atomic Zn adsorbed on Rh(111) precovered with 15.9 Zn per nm², 1.01 nm² cell by rev-vdW-DF2 -> shortest bond from adsorbate Zn to surface Zn 2.63 Å